Calculated properties

[r²SCAN ΔSCF on r²SCAN+rVV10 geometries] bixbyite (Ia-3) Y2O3 with a hydroxylated (111) face carrying bridging OH at an areal density of 3.1 nm⁻², surface Y atom (bonded to 5 O, and to Cl of the adsorbate; 1.2 Å below the adsorbate-free surface's top heavy atom) beside reacted HfCl4 (split into Cl3Hf (on O and Y) and Cl (on Y)), coverage 0.52 per nm² (remark: its lab check passed, but had no case like this; other products may be lower; less sure for a transition metal in a compound): ΔBE(Y 3d5/2) vs. the substrate peak = 0.14 eV, Y 3d5/2 XPS shift due to initial-state effects, measured from the substrate's own peak = 0.16 eV, final-state contribution to the Y 3d5/2 core-level shift relative to the substrate peak = -0.02 eV